orthorhombic RhNiPt₂Al₄ (space group Imm2, #44), -0.8% uniaxial deformation along [010] / HSEsol / calculated energy gap 0.0 eV
monoclinic CsK₂TlCl₄ (space group P2/m, #10) / HSE / calculated energy gap 4.9 eV
rhombohedral AuInSe₂ (space group R3̄m, #166) / PBEsol+D3(BJ) / calculated energy gap 0.0 eV
tetragonal SrAg₂AuGa₄ (space group I4/mmm, #139), +3.6% [001] uniaxial strain, lateral dimensions fixed / r²SCAN / calculated energy gap 0.0 eV
trigonal BAl₂N₂As (space group P3m1, #156) / HSE / calculated energy gap 1.4 eV
Au2CuSn4 (space group R-3m) / HSE / calculated energy gap 0.0 eV
trigonal BaScIrO₆ (space group P312, #149) / GGA-PBEsol / calculated energy gap 0.0 eV
rhombohedral MoNb₂AlC₃ (space group R3m, #160) / LDA / calculated energy gap 0.0 eV
hexagonal Sc₂PBi (space group P6₃/mmc, #194) / HSE / calculated energy gap 0.0 eV
rhombohedral Au₂CuIn₄ (space group R3̄m, #166) / HSE / calculated energy gap 0.0 eV
orthorhombic In₇Sn₅ (space group Pmm2, #25) / HSE / calculated energy gap 0.0 eV
YAuO2 (space group P63/mmc) / GGA-PBEsol / calculated energy gap 2.6 eV
monoclinic Cu₄Rh₂NiAl₇ (space group C2/m, #12), lattice fixed to that of Ru₄Rh₂NiAl₇ / GGA-PBEsol / calculated energy gap 0.0 eV
trigonal CoAuSn₂ (space group P3̄m1, #164) / rSCAN / calculated energy gap 0.0 eV
rhombohedral C₅As₄ (space group R3c, #161), under 2 GPa pressure / HSE / calculated energy gap 0.0 eV
rhombohedral GaAl₂B₂As₅ (space group R3m, #160) / HSE / calculated energy gap 1.1 eV